| crystal | space group | case | theory | result |
|---|---|---|---|---|
| Au3Ag5 | P2/m | - | N12 | density of states N(E) averaged over approximately EF ± 0.2 eV 0.256 states/eV per atom |
| C14H8Se2 | P2_1/c | (100) in-plane biaxial strain of +2% | evGW@r²SCAN | calculated band gap 4.71 eV |